intermetallic Ru$_{2}$PtNi [#99] by MACE-MPA-0 (machine-learned potential) => formation energy 0.0 eV atom⁻¹
CHfNTi [#160], P-for-C substitution (PC), substituted fraction x = 1/7 by PBEsol => ΔE$_{sub}$ 1.2 eV
β-GaS [P63/mmc], sheet, 1 layer by PBE+D3(BJ) => cleavage energy E$_{cl}$ 0.3 J m⁻²
ZrPtSe2Te2 [Pm], sheet, 1 layer by PBE => computed bandgap 0.2 eV